Crystal  Symmetry  Functional  Total magnetic moment per atom [Bohr magnetons per atom]
(NH$_{4}$)$_{2}$CdNi(SCN)$_{6}$  P2$_{1}$/c, no. 14  r²SCAN+rVV10  0.07
AlMnZr  Imma, no. 74  r2SCAN  0.80
Ga$_{2}$Pt$_{3}$Ni$_{3}$  Pmmm, no. 47  r2SCAN  0.23
Ru$_{2}$FeTi$_{3}$  P4/mmm, no. 123  r2SCAN  0.00
Np$_{3}$PaRb$_{4}$Te$_{8}$  R$\bar{3}$m, no. 166  r²SCAN+rVV10  0.88
Co$_{3}$Fe$_{4}$  I4/mmm, no. 139  r2SCAN  2.44
La6RhAu2  P21/c  r2SCAN  0.06
Pu$_{3}$AgK$_{4}$Se$_{8}$  R$\bar{3}$m, no. 166  r²SCAN+rVV10  0.81
Np$_{2}$NiLiS$_{5}$  Cmc2$_{1}$, no. 36  r2SCAN  0.58
Pt$_{2}$PdNi$_{9}$  P4/mmm, no. 123  r2SCAN  0.70
Mn$_{8}$CaO$_{16}$  Pc, no. 7  r²SCAN+U  0.00
V$_{5}$Sb$_{4}$  I4/m, no. 87  r2SCAN  0.64